Crystal, Space group, System, Theory, Remark, Result
trigonal calcium indium vanadium fluoride CaInVF6, No. 149, uniaxial strain ∥ [0001]: -1.5%, HSE, -, volume per atom 18.2 Å³/atom
hexagonal intermetallic Ti3Co, No. 194, -, GGA-PBEsol, without LO-TO splitting, ω_max(Γ) 334 1/cm
Cu4HgO5, I4/m, -, GGA-PBEsol, -, elastic constant C33 251.8 GPa; elastic constant C44 33.02 GPa; ν_VRH 0.407; aggregate compressional wave velocity V_P 4.243 km/s; shear sound speed (polycrystalline) 1.683 km/s; Debye temperature Θ_D from the average sound velocity 260.7 K
hexagonal Sc2AsTe, No. 194, (0001) in-plane biaxial strain of -2%, PET-OMat-S (machine-learned potential), -, lowest ω_opt(Γ) (< 0 if imaginary) 78.72 1/cm